Calculated properties

Within r²SCAN, a Ti-for-Nb substitution (Ti_Nb) in tetragonal NbP [I4_1md, No. 109] (on 1 of 18 sublattice sites) is found to have a substitution energy of -0.09 eV.

Within GGA-PBEsol, Na4AgAu3Te2Se2 [Fmm2] is found to have a mean separation ⟨d⟩ between gold and its 12 closest neighbors of 3.035 Å.

Within HSEsol, B2 KI(110) surface (t_film = 9.2 Å) is found to have an ionization potential (IP) of 5.71 eV. In experiments on KI (Fm-3m), the ionisation energy is 7 eV (approximate intrinsic photoelectric threshold, photoemission threshold).

LiNbO3-type ZnGeO3 [R3c] was studied in GGA-PBEsol, where its mean electronic dielectric constant ε_∞ equals 4.793 and its static refractive index n(0) averaged over directions equals 2.189.